Compound	Space group	System	Functional	DOS(EF) [per eV per atom]
YPtGe	Imm2	-	r2SCAN meta-GGA	0.611
Ca₂CoFeO₆	P2₁/c	-	r²SCAN+U	0.013
Sr₃Os₂O₉	R3̄m	-	DFT (PBE)	0.39
La₈Fe₂As₉	C2/m	-	r2SCAN meta-GGA	0.21
Mg5Tl	Cm	no spin	r2SCAN meta-GGA	0.36
Pt₄Sn₆Sb₃Te₃	R3	-	r2SCAN meta-GGA	0.32
RuReO₄	C2/m	-	r2SCAN meta-GGA	0.311